When orthorhombic tungsten monoboride (-1.6% [010] uniaxial strain) is calculated with DFT-LDA, the electronic density of states near the Fermi level (within about 0.2 eV) is 0.392 states/eV per atom and the avg. Fermi velocity v_F is 6.594 10⁵ m/s.